DFT results

Ta2CoIrSi2 [P-4m2]; SevenNet-0 (machine-learned potential); formation energy from the elements -0.53 eV per atom
divanadium nitride (V2N) [P42/mnm]; GGA-PBEsol; formation energy from the elements -1.04 eV per atom [experiment: V2N (P-31m): formation enthalpy = -264.5 kJ/mol (298 K)]
Sr3In2O6 [I4/mmm]; LAK (remark: doubtful: it includes the strain energy of another functional's geometry); formation energy from the elements -2.52 eV per atom
Ag2SbGaTe4 [Ama2]; HSE (remark: doubtful: it includes the strain energy of another functional's geometry); formation energy from the elements -0.16 eV per atom
Fe2Pt5Ni2Si [P4/mmm]; LDA (remark: doubtful); formation energy from the elements -0.15 eV per atom
C6H8FNS2 [P41]; r2SCAN+D3(BJ)-ATM; formation energy from the elements -0.15 eV per atom
TlFeF6 [R-3]; RPA@PBEsol (remark: doubtful: it includes the strain energy of another functional's geometry); formation energy from the elements -2.05 eV per atom
ZrSeHBr [R3m]; r2SCAN+D3(BJ); formation energy from the elements -1.41 eV per atom